bismuth orthoarsenate(001) surface [I4_1/a], film thickness 5.9 Å
functional: PBE
average nearest-neighbor distance: 1.847 Å
vertical distance between the film's topmost and bottommost nuclei: 4.731 Å
minimum nearest-neighbour distance: 1.707 Å

rocksalt calcium monotelluride [Fm-3m], neutral missing Ca atom, 32 atoms per supercell
functional: PBEsol
mean radial displacement of the defect's first coordination shell (positive outward): 0.022 Å
greatest distance moved by any host atom: 0.046 Å

Nb3CP2 [R32], As substituting for P, 1 in 8
functional: PBEsol
remark: doubtful
DOS within ~0.4 eV of E_F: 0.605 states/eV per atom

SnSiO4 [Cmmm], Zr substituting for Sn, under +2% of biaxial strain in the (001) plane ({001} on the underlying tetragonal axes), 1 in 4
functional: r2SCAN
remark: doubtful: it includes the strain energy of another functional's geometry
substitutional energy: -4.9 eV

NiCoCaAs2 [I-4m2]
functional: MACE-MPA-0 (machine-learned potential)
remark: without LO-TO splitting
highest Γ-point phonon frequency: 225 cm^-1

zircon-type LuPO4 [I41/amd], (110) surface, 9.6 Å film
functional: PBE+D3
electron affinity χ: 2.6 eV

InGaZnO4 [R3m], (11-20) surface, 8.3 Å film
functional: PBEsol+D3(BJ)
calculated E_gap: 1.5 eV
measured: bulk InGaZnO4 (R-3m): band gap 3.5 eV (single crystal)

RuNbBa2O6 [Fm-3m]
functional: MACE-MPA-0 (machine-learned potential)
E_form: -2.5 eV/atom

RbLuOS [R3m], (11-20) surface, 3.7 Å film
functional: r2SCAN
ionization potential: 5.0 eV

Ti2Zr(11-20) surface [P-6m2], film thickness 4.7 Å
functional: LDA
DOS within ~0.2 eV of E_F: 1.586 states/eV per atom

titanium(IV) oxide(10-11) surface [P3_121], film thickness 7.8 Å
functional: PBE
calculated lowest direct band-gap energy E_dir: 3.501 eV
measured: bulk TiO2 (anatase, I41/amd): smallest direct gap 3.5 eV

CdI2-type hafnium(IV) sulfide, sheet, 3-layer
functional: PBEsol
calculated lowest direct band-gap energy E_dir: 1.881 eV

CoNiSi4 [R-3m], (11-20) surface, 7.5 Å film
functional: PBEsol
γ_surf: 1.8 J/m^2

Zn2CaAs2(11-20) surface [P-3m1], film thickness 8.4 Å
functional: PBE
electron affinity χ: 3.3 eV

La2H5 [I4_1/amd], F substituting for H (14-fold site), 5% F doping
functional: PBE
DOS within ~0.4 eV of E_F: 0.183 states/eV per atom

ordered GaSb0.75As0.25 [P-43m]
functional: PET-OMat-S (machine-learned potential)
G_VRH: 29.88 GPa
Hill-averaged Young's modulus: 73.97 GPa
mixing energy relative to GaAs and GaSb in the F-43m structure: 17.49 meV/atom
Hill-averaged Poisson ratio: 0.238
Vickers hardness predicted by an empirical model: 4.512 GPa
v_L (polycrystal): 4.066 km s⁻¹

ordered Hf0.25Zr0.75S0.5SeTe0.5, sheet
functional: PBEsol
E_form: -1.3 eV/atom

InGa2AlO6 [R3], neutral In vacancy, 40-atom cell, from the pure elements
functional: PBEsol+D3
remark: doubtful: it includes the strain energy of another functional's geometry
formation enthalpy: 8.6 eV

Bi4PO4Cl [C2/m]
functional: SevenNet-l3i5 (machine-learned potential)
cell volume per atom: 19 Å3/atom

SnTiZr2S8 [C2/m], neutral Sn on the S site (next to 1 Sn and 2 Zr), 24 atoms per supercell
functional: PBE
mean radial displacement of the defect's first coordination shell (positive outward): 0.056 Å
greatest distance moved by any host atom: 0.559 Å

L12 Pt3Pd(111) surface, film thickness 9.1 Å
functional: MACE-MPA-0 (machine-learned potential)
γ_surf: 1.6 J/m^2

titanium monosilicide [Cmmm]
functional: PET-OMat-S (machine-learned potential)
cell volume per atom: 15 Å3/atom

MoW2Si6(001) surface [C222], film thickness 6.6 Å
functional: LDA
γ_surf: 2.4 J/m^2

rubidium hexafluorostannate(IV) [P-3m1], (10-10) surface, film thickness 21.4 Å
functional: PBEsol
remark: doubtful: it includes the strain energy of another functional's geometry
γ_surf: 0.2 J/m^2

HfZr2MoC4 [Cm], (010) surface, 6.5 Å film
functional: PBE
DOS within ~0.2 eV of E_F: 0.399 states/eV per atom

ruthenium oxide [I4_1/amd], Sb substituting for Ru, 10% Sb doping
functional: PBE
DOS within ~0.4 eV of E_F: 0.603 states/eV per atom

Ga2Al3As5 [P1], neutral Al vacancy (site 3 of 3), 30-atom cell, from the pure elements
functional: PBE
remark: doubtful: it includes the strain energy of another functional's geometry
formation enthalpy: 3.5 eV

Zn2NCl [R3m], sheet, 3-layer
functional: r²SCAN+rVV10
remark: doubtful
electron work function: 3.5 eV

KO4Cl(001) surface [Pnma], film thickness 10.9 Å
functional: PBEsol
electron affinity χ: 1.8 eV

IrK4O4 [I4/m]
functional: MACE-MPA-0+D3(BJ) (machine-learned potential)
K_0: 37 GPa

ordered Ge0.75Si0.25 [P3m1], neutral missing Ge atom (site 6 of 9), 48 atoms per supercell
functional: PBEsol
remark: doubtful: the k-mesh, or the interpolation on it, may be too coarse
mean radial displacement of the defect's first coordination shell (positive outward): -0.382 Å
greatest distance moved by any host atom: 0.403 Å

elemental silicon-II, In substitutional, 3.12% In doping
functional: LDA
remark: doubtful
DOS within ~0.4 eV of E_F: 0.366 states/eV per atom